Computed values

formula  system  theory  remark  ¹¹⁵In quadrupolar coupling constant C_Q [MHz]  quadrupolar asymmetry
amorphous InGaZnO4 with a low mass density of 5.24 g cm⁻³  In atom (neighbours O at 2.15, 2.21, 2.25, 2.30 and 2.48 Å; H at 1.76 Å; nearest metal Zn at 2.91 Å; 1.76 Å from the defect) at an O vacancy holding two H (charge 0; as two H on metals; the missing O was bonded to 2 Ga and 1 Zn; nearest metals Ga at 1.7 Å, Ga at 1.9 Å, Zn at 3.4 Å, In at 3.9 Å and Ga at 4.1 Å)  LAK on r2SCAN geometries  such values missed their lab check, which had only other elements; a learned potential made the glass; the sign means little, as η is near 1  -296  0.98